First-principles data

crystal & symmetry & case & theory & remark & result \\
\hline
molybdenum (Mo) & Im-3m & random substitution of molybdenum by magnesium, N_defects/N_sites = 3.0/100 & GGA-PBEsol & - & root mean square deviation (RMSD) of atomic positions from the lattice sites 0.03 Å; largest principal strain against the perfect crystal at equal volume, in any cell, uncertain by up to 2 points 0.1 % \\
SiHI2(ads) → SiI2(ads) + H(ads) on tetragonal MoSi2(110) (Mo/Si termination) & - & - & rev-vdW-DF2 & - & stretched Si-H bond length in the TS geometry (bond breaking) 2.07 Å; magnitude of the imaginary frequency at the transition state in the rigid-slab approximation 858 cm^-1; total net Bader charge of the adsorbed species in the TS geometry -0.81 e; ZPE correction to Ea,fwd -0.07 eV \\
aluminum nitride (AlN) & - & Al-site vanadium, charge -1, spin 3/2, about C1 symmetry, nucleus: Al with 4 N at 1.84 to 1.90 Å, 3.13 Å from the atom with the most spin & HSE & the isotropic part lacks core polarization & ²⁷Al isotropic hyperfine coupling constant 6.83 MHz; ²⁷Al anisotropic hyperfine constant b (A∥ = a + 2b) 0.68 MHz \\
reaction of HF with WO2(OH)–OWO2OH (model compound for WO3) that cleaves the W–O linkage in aqueous solution & - & extra explicit H2O: 2, etchant: 1 mol/L, path: alternative to lowest found, mechanism: metal binds incoming group first & LC-ωPBE-D3(BJ)/SMD//B3LYP-D4 & this method missed its lab check; the vibrations don't confirm a saddle; the metal has fewer neighbors than in many solids, so may react far more easily than its film; the metal may hold too few waters; ωB97M-V's barriers on metals are below measured ones; forms with a further bridge, which can be much lower, were left out & Gibbs energy of activation at 25 °C taken as the largest increase from the reactants or any preceding minimum 48.1 kJ/mol \\
amorphous InZnO_x (In/Zn = 1/5) & - & Zn atom (bonded to 4 O; 3.57 Å from the defect) (the lower in coupling of 2 such) at an O vacancy (charge 0; the missing O was bonded to 1 In and 3 Zn; nearest metals Zn at 1.7 Å, Zn at 1.7 Å, Zn at 1.7 Å, In at 2.5 Å and In at 3.4 Å) & HSE06 on r2SCAN geometries & such values missed their lab check; a learned potential made the glass & nuclear quadrupole coupling constant C_Q of ⁶⁷Zn 16.2 MHz \\
gallium(III) nitride (GaN) & - & (Zn(Ga) + V(Ga)) complex, spin state with total moment 3 μB for defect charge -1 and 2 μB for defect charge -2 & DD-r2SCAN & the spin is unsure; the pair isn't bound at some charges & ΔQ (-1/-2) 1.75 amu^½ Å; largest shift in atomic position between the relaxed -1 and -2 charge states 0.12 Å \\
gas-phase dissociation Ga(OH)(Me-amd)2⁻ (rearranged) → Ga(OH)(Me-amd)⁻ + Me-amd & - & Me-amd: N,N'-dimethylacetamidinato & ωB97M-V//ωB97X-D3(BJ) & not checked against measurements; the ion is at best metastable; a dipole-bound anion wouldn't show in this basis & reaction energy for dissociation at 0 K 2.28 eV \\
amorphous InZnO_x (In/Zn = 1/1) & - & O atom (bonded to 3 In and 1 Zn; 3.64 Å from the defect) at an O vacancy with one H 4.2 Å away (charge +1; as H on metal; the missing O was bonded to 3 In and 1 Zn; the metals nearest to the vacant site are In at 2.0 Å, In at 2.3 Å, In at 2.5 Å, Zn at 2.6 Å and Zn at 2.6 Å) & r²SCAN & such values missed their lab check; a learned potential made the glass & electric quadrupole coupling constant C_Q of the O-17 nucleus 2.00 MHz; quadrupolar asymmetry parameter ηQ 0.53 \\